DFT results

Sc3Cu3Se4S2 (Cm) was studied in hybrid DFT (HSE06), where its mean interatomic distance between selenium and its 3 nearest neighbouring atoms equals 2.524 Å and its mean interatomic distance between sulfur and its 3 nearest neighbouring atoms equals 2.389 Å.
Within DFT-PBEsol, a lead dopant on an indium site (Pb_In) (site 3 of 5) in In12ScSr3 (#123) (1 in 24) is found to have a density of states N(E) averaged over approximately EF ± 0.4 eV of 0.515 states/eV per atom.
Within DFT (r2SCAN), neutral iridium on the indium site (Ir_In) in HfInIr (#189) (27-atom cell) is found to have a density of states N(E) averaged over approximately EF ± 0.4 eV of 0.513 states/eV per atom.
A bismuth dopant on a palladium site (Bi_Pd) in In7Pd3 (#229) (1 in 12) was studied in r2SCAN+D3(BJ)-ATM+SOC (remark: doubtful: it includes the strain energy of another functional's geometry), where its substitution energy E_sub equals 2.92 eV.
Within EAM (force field), the (010) surface plane of Ta5Ti (#11) (9.2 Å film) is found to have a surface energy of 1.86 J m-2.
The (010) surface plane of Au3Ca2Y (#65) (15.2 Å film) was studied in hybrid DFT (HSE06) (remark: doubtful: it includes the strain energy of another functional's geometry), where its surface energy equals 0.64 J m-2.
Within DFT-PBEsol, Al7AuSr2 (#99) is found to have a density of states N(E) averaged over approximately EF ± 0.4 eV of 0.301 states/eV per atom.
Within DFT (r2SCAN), the (110) surface plane of Ag4Lu (#87) (9.4 Å film) is found to have a density of states N(E) averaged over approximately EF ± 0.2 eV of 0.388 states/eV per atom.
Within r2SCAN+D3(BJ)-ATM+SOC, the (11-20) surface plane of Cl6CsLiTe (#149) (9.9 Å film) (remark: doubtful: it includes the strain energy of another functional's geometry) is found to have a surface energy of 0.28 J m-2.
Within DFT (r2SCAN), the (101) surface plane of MgN2Zr (#141) (12.0 Å film) is found to have a surface energy of 1.64 J m-2.
F2NiS5Se (#1) was studied in rev-vdW-DF2 (remark: doubtful), where its harmonic mean of the directional hole effective masses equals 1.290 mₑ.
Within DFT-PBEsol, the (100) surface plane of As2CuU (#129) (5.9 Å film) is found to have a density of states N(E) averaged over approximately EF ± 0.2 eV of 1.819 states/eV per atom, a spin polarisation near the Fermi level of 81.50 % and a highest spin magnetic moment among all atomic sites of 1.952 μ_B.